Calculated properties

r2SCAN+U predicts that BaCr3(P2O7)2 [P21/c] (temperature: 600) (remark: without scattering by spins) has a phonon thermal conductivity κ<sub>ph</sub> in the direction where it is highest, from the Boltzmann equation with r2SCAN+U at 600 K of 1.27 W/(m·K), a κ<sub>l</sub>,avg (600 K, isotopically pure, BTE, r²SCAN+U) of 1.07 W/(m·K), a lattice thermal conductivity along the a axis at 600 K from the Boltzmann transport equation with r2SCAN+U of 1.19 W/(m·K), a b-axis κ<sub>L</sub> at 600 K from the phonon BTE with r2SCAN+U of 0.81 W/(m·K) and a phonon thermal conductivity in the c direction at 600 K from the BTE with r2SCAN+U force constants of 1.15 W/(m·K).